crystal & space group & method & energy of formation [eV/atom] \\
\hline
CsBiMoSe5 & No. 129 & r²SCAN & -0.40 \\
In2RuSbO8 & No. 13 & r²SCAN & -1.54 \\